Computed values

CH₃C(O)NCH₂* on Ru(0001) by detailed balance with unit sticking on rev-vdW-DF2 (remark: this method missed its lab check on binding energies) -> log10 of the rate constant for desorption in s⁻¹ at 200 °C -11.4, log10 of the rate constant for desorption in s⁻¹ at 300 °C -6.1, log10 of the rate constant for desorption in s⁻¹ at 400 °C -2.4